{"compound": "InGa3O6", "space_group": "Cm", "method": "r2SCAN meta-GGA", "depth of the hole polaron level [eV]": 2.02, "self-trapping energy for holes [eV]": 0.81}
{"compound": "TlGeF5", "space_group": "C2/c", "method": "r2SCAN meta-GGA", "depth of the hole polaron level [eV]": 2.48, "self-trapping energy for holes [eV]": 0.966}
{"compound": "Mg3Ga2Se6", "space_group": "R3", "method": "r2SCAN meta-GGA", "depth of the hole polaron level [eV]": 0.79, "self-trapping energy for holes [eV]": 0.259}
{"compound": "Ag2Al2TeS3", "space_group": "C2", "method": "r2SCAN meta-GGA", "depth of the hole polaron level [eV]": 0.36, "self-trapping energy for holes [eV]": 0.08}
{"compound": "hexagonal elpasolite Cs2NaAlF6", "method": "r2SCAN meta-GGA", "depth of the hole polaron level [eV]": 4.03, "self-trapping energy for holes [eV]": 1.602}
{"compound": "Ce2Nd2O7", "space_group": "Fd-3m", "method": "r2SCAN meta-GGA", "depth of the hole polaron level [eV]": 1.06, "self-trapping energy for holes [eV]": 0.26}
{"compound": "KErBr4", "space_group": "P2/c", "method": "r²SCAN+rVV10", "depth of the hole polaron level [eV]": 2.32, "self-trapping energy for holes [eV]": 0.86, "hole polaron migration barrier [eV]": 0.293}
{"compound": "Ca3Al3N5", "space_group": "P-1", "method": "r2SCAN meta-GGA", "depth of the hole polaron level [eV]": 0.76, "self-trapping energy for holes [eV]": 0.23}
{"compound": "Rb2CuTaS4", "space_group": "Fddd", "method": "r2SCAN meta-GGA", "depth of the hole polaron level [eV]": 0.59, "self-trapping energy for holes [eV]": 0.19}
{"compound": "C6Te2F12", "space_group": "P21/c", "method": "r²SCAN+rVV10", "depth of the hole polaron level [eV]": 0.30, "self-trapping energy for holes [eV]": 0.109}
{"compound": "Tl2(SeO3)3", "space_group": "P21/c", "method": "r²SCAN+rVV10", "depth of the hole polaron level [eV]": 1.94, "self-trapping energy for holes [eV]": 0.54, "energy level above the VBM of a hole self-trapped on O [eV]": 1.94}
{"compound": "tetragonal sodium tetrahydroaluminate", "method": "r2SCAN meta-GGA", "depth of the hole polaron level [eV]": 4.24, "self-trapping energy for holes [eV]": 1.284}